GFN1-xTB (tight binding) predicts that the H$_{\mathrm{i}}^{×}$ defect in Ge [P$\bar{3}$m1, no. 164] (36-atom supercell at -2% (0001) epitaxial strain) has a calculated HOMO-LUMO gap of 0.000 eV.

DFT (PBE) predicts that the Zn$_{\mathrm{Al}}$ defect (site 1 of 2) in GaAl$_2$Sb$_3$ [P3m1, no. 156] (with 25% zinc) has a calculated HOMO-LUMO gap of 0.000 eV.

r2SCAN meta-GGA gives the Sn$_{\mathrm{Si}}^{×}$ defect (site 1 of 2) in Sn$_3$GeSi$_2$N$_8$ [Pm, no. 6] (28-atom host supercell) a calculated HOMO-LUMO gap of 1.388 eV.

HSE06 hybrid DFT predicts that the Sc$_{\mathrm{Mo}}$ defect in WMoTe$_4$ [P$\bar{6}$m2, no. 187] (substituted fraction x = 1/4) has a calculated HOMO-LUMO gap of 0.000 eV, a M$_{tot}$ per cell of 1.001 μB and a maximum spin magnetic moment on a single atom of 0.359 μB.

DFT (PBEsol) predicts that the Si$_{\mathrm{Al}}$ defect in InAlAsSb [Pmm2, no. 25] (substituted fraction x = 1/8) has a calculated HOMO-LUMO gap of 0.000 eV and a calculated widest DOS gap near the Fermi level E$_F$ of 0.205 eV.

HSE03 predicts that the Ti$_{\mathrm{In}}$ defect (site 2 of 2) in InGa$_2$As$_3$ [R3, no. 146] (substituted fraction x = 1/4) has a calculated HOMO-LUMO gap of 0.284 eV, a M$_{tot}$ per cell of 0.999 μB and a maximum spin magnetic moment on a single atom of 0.882 μB.

DFT-LDA predicts that the V$_{\mathrm{In}}^{×}$ defect in InN (36-atom host supercell) has a calculated HOMO-LUMO gap of 0.000 eV.

DFT-LDA gives Hf$_2$Sn$_2$S$_7$Te [Cm, no. 8] a calculated HOMO-LUMO gap of 0.000 eV.

mBJ gives the Sb$_{\mathrm{Ge}}$ defect (next to 2 Ge and 2 Si) in Ge$_2$Si$_3$ [P$\bar{1}$, no. 2] (substituted fraction x = 1/16) a calculated HOMO-LUMO gap of 0.000 eV.

PBE+D4 gives GaAlNP [R3m, no. 160] a calculated HOMO-LUMO gap of 0.000 eV.

B3LYP gives P substituting for Si (site 7 of 11) in SnSi11 [P3m1] (1 in 44) a calculated HOMO-LUMO gap of 0.000 eV.

DFT-LDA gives As substituting for Se in HfSe2 [P-3m1] (under -0.75% of biaxial strain in the (0001) plane, 1 in 18) a calculated HOMO-LUMO gap of 0.000 eV.

DFT-LDA predicts that SiGe [P3m1, no. 156] has a calculated HOMO-LUMO gap of 0.147 eV.

HSE06 hybrid DFT gives the V$_{\mathrm{Bi}}^{×}$ defect in a sheet of BiInBr$_6$ (biaxial strain ε$_∥$ = +2.4%, cell size 32 atoms) a calculated HOMO-LUMO gap of 2.176 eV, a M$_{tot}$ per cell of 3 μB and a maximum spin magnetic moment on a single atom of 0.382 μB.

HSE06 hybrid DFT gives the V$_{\mathrm{P}}^{×}$ defect in wurtzite AlP (36-atom host supercell) a calculated HOMO-LUMO gap of 0.000 eV and a maximum spin magnetic moment on a single atom of 0.137 μB.

r2SCANh+D4 gives Ga$_3$Al$_9$O$_{16}$N$_2$ [P1, no. 1] (far configuration) a calculated HOMO-LUMO gap of 3.036 eV, a M$_{tot}$ per cell of 2 μB and a maximum spin magnetic moment on a single atom of 0.621 μB.

DFT (PBEsol) predicts that the B$_{\mathrm{S}}$ defect in Pb$_2$TeS [R$\bar{3}$m, no. 166] (substituted fraction x = 1/7) has a calculated HOMO-LUMO gap of 0.000 eV.

PBE+D3(BJ) gives a vanadium-for-tungsten substitution (site 2 of 2) in W$_2$Mo$_2$SSe$_7$ [P3m1, no. 156] (substituted fraction x = 1/6) (remark: doubtful: the moment doesn't fit the electron count, so bands are partly filled on this k-mesh) a calculated HOMO-LUMO gap of 0.000 eV.

DFT (PBE) predicts that the Ga$_{\mathrm{Cd}}$ defect (site 2 of 4) in Cd$_4$SeTe$_3$ [Pm, no. 6] (substituted fraction x = 1/16) has a calculated HOMO-LUMO gap of 0.000 eV.

PBE0 predicts that the V$_{\mathrm{Mn}}^{×}$ defect in rutile MnF$_2$ [P4$_2$/mnm, no. 136] (24-atom host supercell) has a calculated HOMO-LUMO gap of 1.375 eV, a M$_{tot}$ per cell of 3.002 μB and a maximum spin magnetic moment on a single atom of 4.654 μB.

HSE06@PBE predicts that the P$_{\mathrm{B}}^{×}$ defect (3-fold site) in B$_2$NP [P3m1, no. 156] (36-atom host supercell) has a calculated HOMO-LUMO gap of 0.025 eV.

vdW-DF-cx predicts that the V$_{\mathrm{O}}^{×}$ defect (next to 4 Pb) in PbZnO$_2$ [P4/nmm, no. 129] (32-atom host supercell) has a calculated HOMO-LUMO gap of 0.197 eV.

DFT (PBEsol) gives the As$_{\mathrm{Ge}}$ defect (next to 2 Si and 2 Sn) in SnSi$_3$Ge$_4$ [Pmm2, no. 25] (with 12.5% arsenic) a calculated HOMO-LUMO gap of 0.000 eV.

r2SCAN+D3(BJ) predicts that HgCdSTe [P$\bar{4}$m2, no. 115] has a calculated HOMO-LUMO gap of 0.181 eV.

r2SCAN+rVV10 gives the Ge$_{\mathrm{Ga}}$ defect (site 2 of 4) in Ga$_2$AlSb$_3$ [P1, no. 1] (substituted fraction x = 1/8) a calculated HOMO-LUMO gap of 0.000 eV.

HSEsol predicts that a vanadium-for-zirconium substitution (site 1 of 2) in a sheet of Zr$_2$N$_2$ClBr (substituted fraction x = 1/8) has a calculated HOMO-LUMO gap of 2.142 eV and a maximum spin magnetic moment on a single atom of 0.998 μB.

DFT (PBE) gives Ge substituting for In (next to 3 P and 1 Sb) in In4P2AsSb [R3m] (1 in 16) a calculated HOMO-LUMO gap of 0.000 eV.

BLYP predicts that NiFeSb [R3m, no. 160] has a calculated HOMO-LUMO gap of 0.089 eV.

DFT (PBE) gives the Sb$_{\mathrm{As}}^{×}$ defect in Ga$_2$AsSb [P3m1, no. 156] (36-atom host supercell) a calculated HOMO-LUMO gap of 0.000 eV.

PBE+D3(BJ) gives a neutral Sb-on-In antisite (next to 3 P and 1 Sb) in In3GaP3Sb [Pm] (32-atom cell) a calculated HOMO-LUMO gap of 0.000 eV.

rev-vdW-DF2 predicts that a neutral Ga-on-In antisite in In2GaAs3 [I-4m2] (30-atom cell) has a calculated HOMO-LUMO gap of 0.000 eV.

vdW-DF-cx gives the V$_{\mathrm{Ga}}^{×}$ defect (site 2 of 2) in defect chalcopyrite ZnGa$_2$Te$_4$ [I$\bar{4}$, no. 82] (35-atom host supercell) a calculated HOMO-LUMO gap of 0.167 eV.